We ran RPBE//rev-vdW-DF2 on the loss of one H atom from adsorbed CH3CH2C(O)CHCHCHCH to the Ni(111) surface, leaving CH3CHC(O)CHCHCHCH* and H* (remark: not checked against measurements; close to its periodic image, so may depend on the cell's size) and found that its ΔE of reaction with adsorbates at infinite separation is 0.04 eV.

When the reaction [C4H12NSi]* + Ru(tmm)(CO)3 → [C4H12NSi]Ru(tmm)(CO)2* + CO (Ru(tmm)(CO)3 = tricarbonyl(trimethylenemethane)ruthenium) at a full inhibitor layer of bis(dimethylamino)dimethylsilane (bound by SiMe2(NMe2)2 + H* → SiC4H12N* + C2H7N; 2.0 per nm²), less one molecule per cell, on a-TiO2 with a surface OH coverage of 4.1 per nm² (surface cell area 1.46 nm²) is calculated with ωB97M-V//r2SCAN+rVV10 (remark: not checked against measurements; one patch of a glass that a learned potential made), the E(adsorbed products) − E(separated reactants) is 0.67 eV and the ΔEr for non-interacting reactants going to non-interacting products is 0.95 eV.

When the reaction N-H* + Hf(OtBu)4 → N-Hf(OtBu)3* + tBuOH (Hf(OtBu)4 = tetrakis(tert-butoxo)hafnium) on AlN(0001) with three NH2 and one NH3 per four surface Al atoms (surface cell area 1.00 nm²) is calculated with optB88-vdW//r2SCAN+rVV10 (remark: not checked against measurements; the polar slab has an unscreened field), the E(adsorbed products) − E(separated reactants) is -0.34 eV, the ΔEr for non-interacting reactants going to non-interacting products is 0.07 eV, the reaction energy between isolated reactants and isolated products, surface annealed is -1.35 eV and the desorption energy of the gaseous by-product is 0.41 eV.

When the reaction Al(CH3)3Br* → Al(CH3)3* + Br* on Al-terminated γ-TiAl(110) is calculated with optB88-vdW//rev-vdW-DF2 (remark: this method puts whole depositions too far uphill), the ΔE of reaction with adsorbates at infinite separation is -0.15 eV.